DFT results

K4Li2AlGaP4 [I222] by PET-OMAD-S (machine-learned potential) → compression modulus 29 GPa
Zr6CO2 (10-10) [P-31m], t_film = 9.7 Å by DFT (PBEsol) → electronic density of states near the Fermi level (within about 0.2 eV) 0.884 states/eV per atom
Cs2PbCrCl6 [I4/m], Au substituting for Pb, 1 in 4 by r2SCAN meta-GGA (remark: doubtful: it includes the strain energy of another functional's geometry) → energy of substitution 1.76 eV
V-Ru compound V2Ru [P-3m1], neutral vanadium vacancy (next to 5 Ru and 9 V), supercell of 36 atoms by HSE03 (remark: doubtful: the average over energy may be far from the value at the Fermi level itself, and can even change the other way) → electronic density of states near the Fermi level (within about 0.4 eV) 0.533 states/eV per atom
CeTeF [P4/nmm] by DFT (PBEsol) → calculated band gap 0.00 eV
In4Se3S [Imm2], As substituting for Se (site 1 of 3), 1 in 12 by MACE-MPA-0+D3(BJ) (machine-learned potential) → energy of substitution 1.45 eV
SrSnF6 [Fm-3m], (001) surface, 13.1 Å film by r2SCAN meta-GGA → IP 9.39 eV
Cd4TeSe2S [Pm] by DFT (PBEsol) → calculated band gap 0.35 eV
niobium molybdenum lead silicide Nb3Mo3PbSi [R3] by r2SCAN meta-GGA → electronic density of states near the Fermi level (within about 0.4 eV) 0.441 states/eV per atom
FeSeS [P213], neutral selenium vacancy, supercell of 24 atoms by r2SCAN meta-GGA → total spin magnetic moment of the cell 6 Bohr magnetons, largest on-site spin moment 2.162 Bohr magnetons
lithium chloride LiCl2 [P-1], (100) facet, t_film = 7.0 Å by SG4 (remark: doubtful: it includes the strain energy of another functional's geometry) → surface energy σ 0.04 J m-2
zirconium tantalum carbide Zr3Ta2C5 [C2/m], (100) facet, t_film = 18.7 Å by AM05 → electronic density of states near the Fermi level (within about 0.2 eV) 0.379 states/eV per atom